{"formula": "non-crystalline InGaZnO4", "case": "Ga atom (bonded to 4 O; 3.96 Å from the defect) at an O vacancy holding one H (charge +1; as H on metal; the missing O was bonded to 2 Ga and 1 Zn; nearest metals Zn at 2.2 Å, Ga at 2.2 Å, Ga at 2.4 Å, Zn at 2.8 Å and Ga at 3.2 Å)", "xc": "HSE06 on r2SCAN geometries", "remark": "such values missed their lab check; a learned potential made the glass", "⁷¹Ga quadrupole coupling constant (C_Q) [MHz]": -12.2}